Computed values

DFT-PBEsol gives orthorhombic ScCo₂CSi (#42) an average volume per atom of 10.9 Å³/atom.
SG4 predicts that hexagonal FrScS₂ (#194) has a static dielectric constant of 15.6.